HSE03 predicts that cubic SnTiBa2O6 [Fm-3m, cubic] (remark: doubtful: it includes the strain energy of another functional's geometry) has a formation energy referenced to the Pm-3m phases of BaSnO3 and BaTiO3 of -8.003 meV atom⁻¹.